Simulation summary

Within HSE06+SOC, positive charge carriers (holes) in CdGaNO [Pca2_1] is found to have a 300 K Seebeck coefficient when doped to 1e+18 carriers per cubic centimeter of 594 μV/K, a 300 K Seebeck coefficient when doped to 1e+19 carriers per cubic centimeter of 397 μV/K, a 300 K Seebeck coefficient when doped to 1e+20 carriers per cubic centimeter of 214 μV/K and a 300 K Seebeck coefficient when doped to 1e+21 carriers per cubic centimeter of 69 μV/K.